Calculations on the reaction O-SiH3* + NH3 → O-SiH2(NH2)* + H2 (co-reactant's ligand exchange; following O-H* + SiH3(NiPr2) → O-SiH3* + HNiPr2; the grafted Si is bonded to one O of the surface) on α-cristobalite SiO2(101) with single silanols (one OH per surface Si) at 4.9 per nm² (lateral cell area of 1.63 nm²) with transition-state theory on RPBE//r2SCAN+rVV10 (remark: r2SCAN+rVV10 missed its lab check on barriers; a higher saddle may lie on the way) yield a log10 of the rate constant of crossing the barrier in s⁻¹ (from the adsorbed state, 300 °C) of -1.8 and a log10 of the rate constant of crossing the barrier in s⁻¹ (from the adsorbed state, 400 °C) of 0.0.